First-principles data

When Se5 Sn4 Te1 Zn2 (P3m1) is calculated with DFT (PBEsol), the energy of formation is -0.31 eV/atom.
When Ca1 F2 (Fm-3m) (-1% uniaxial strain along [111]) is calculated with WC, the mean electron mass is 0.55 m_e.
We ran DFT (r2SCAN) on Ba4 Co1 Ga8 Ni3 (Cm) and found that its energy of formation is -0.42 eV/atom.
We ran DFT (PBEsol) on Co1 Ni1 Si1 (P4/nmm) and found that its volume is 11.2 Å³/atom.
We ran EV93 on Ag2 Cl6 Li1 P1 (R3) (-2% biaxial strain in the (0001) plane) and found that its calculated band gap is 3.10 eV.
When Nb2 Sc1 Ta6 (P-3m1) (-1% uniaxial strain along [11-20]) is calculated with PET-OMat-S (machine-learned potential), the volume is 18.7 Å³/atom.
When Fe1 Mn3 Ni4 (I4/mmm) is calculated with DFT (r2SCAN) (remark: doubtful: it relaxed to a cell whose proportions differ from the given one's by over 8%), the net moment is 2.27 μB/atom.
We ran DFT (r2SCAN) on Ag5 La4 Zn1 (Amm2) and found that its volume is 26.0 Å³/atom.
When Cl1 H1 O1 Sr1 (P63mc) is calculated with DFT (PBEsol), the energy of formation is -2.20 eV/atom.
We ran DFT (r2SCAN) on Au1 Ba1 Ga2 (Cmcm) (on the lattice of BaCuGa2) and found that its bulk modulus is 75 GPa.
When Ge2 K2 Se5 (P21/c) is calculated with HISS, the calculated band gap is 3.35 eV.
When Hf3 O8 Ti1 (Pmmm) is calculated with PET-OMAD-S (machine-learned potential), the volume is 10.2 Å³/atom.
We ran DFT (PBEsol) on O8 P2 Rb1 Ta1 (C2/m) (+1.5% uniaxial strain along [001], other dimensions held) (remark: doubtful) and found that its hole mass (harmonic mean over directions) is 3.355 m_e.
When Cd1 Hg5 S5 Se1 (P3m1) is calculated with DFT (PBEsol), the lowest optical phonon at the zone centre (negative if imaginary) is 17.87 cm⁻¹.
We ran DFT (PBEsol) on Al5 Bi3 P2 (Imm2) and found that its density of states within about 0.2 eV of the Fermi level is 0.036 states/eV per atom.
We ran optB86b-vdW on Au1 Ga4 In1 Se8 (P-42m) (remark: doubtful: it includes the strain energy of another functional's geometry) and found that its energy of formation is -0.47 eV/atom.
We ran SevenNet-0 (machine-learned potential) on O1 P1 S1 (I4/mmm) and found that its volume is 11.3 Å³/atom.
We ran DFT (PBEsol) on Hg1 Mg2 S2 Te1 (I-4m2) (on the lattice of Cd2HgS2Te) and found that its mean distance to the nearest neighbour is 2.576 Å and its mean distance from the Mg site to its 4 nearest neighbours is 2.650 Å.
We ran MACE-MPA-0 (machine-learned potential) on As1 Ga5 N2 P2 (Imm2) and found that its lowest optical phonon at the zone centre (negative if imaginary) is 61.52 cm⁻¹.
We ran DFT (r2SCAN) on Cs2CdSi (Cmcm) (on the lattice of Cs2ZnSi) (remark: doubtful) and found that its mean electron mass is 0.49 m_e.
We ran DFT (r2SCAN) on O8 Ti3 Zr1 (Pm) (-2.4% uniaxial strain along [010]) and found that its longest distance from Ti to its first shell of neighbours is 2.093 Å and its mean transverse strain is 0.477 %.
When Na1 Nb1 O6 W1 (P-421m) (+0.5% biaxial strain in the (001) plane) is calculated with GW (G0W0@HSE06), the calculated band gap is 4.34 eV.
We ran DFT (PBEsol) on Br1 Cs1 Ge1 O6 (P312) (remark: without LO-TO splitting) and found that its top optical phonon is 675 cm-1.
When Ag1 Co1 Cu2 (P2/m) is calculated with MACE-MPA-0 (machine-learned potential), the bulk modulus is 132 GPa.
When Li1 O2 Sm1 (R-3m) is calculated with MACE-MPA-0 (machine-learned potential), the bulk modulus is 93 GPa.
We ran BLYP on Co4 Ir1 Zr1 (F-43m) (+0.5% uniaxial strain along [001]) and found that its density of states within about 0.2 eV of the Fermi level is 1.266 states/eV per atom, its spin polarisation near the Fermi level is -64.92 % and its largest spin moment on one atom is 1.425 μB.
When YRu4Si6 (I-42m) is calculated with hybrid DFT (HSE06), the calculated band gap is 0.00 eV.
When Sn3Si3N8 (Pm) is calculated with TASK, the median energy of the optical transitions is 9.612 eV.
We ran DFT (r2SCAN) on Al4 C1 O4 (Cmc21) (+2% biaxial strain in the (001) plane) (remark: doubtful) and found that its hole mass (harmonic mean over directions) is 2.179 m_e.
When NpF3 (P63/mmc) is calculated with SevenNet-0 (machine-learned potential), the lowest optical phonon at the zone centre (negative if imaginary) is 44.15 cm⁻¹.
When Bi2Ga2Te3S3 (Pm) is calculated with r2SCAN+D3(BJ), the calculated smallest direct gap is 0.489 eV.
When C2 Nb1 Ta3 (C2/m) is calculated with DFT (r2SCAN), the volume is 13.9 Å³/atom.